Task: estimate the MACE-MPA-0 (machine-learned potential) result for tetragonal Cr1 N2 Ti1 W2 in P4mm.
Answer: lowest zone-centre optic mode frequency (negative when imaginary) 75.76 1/cm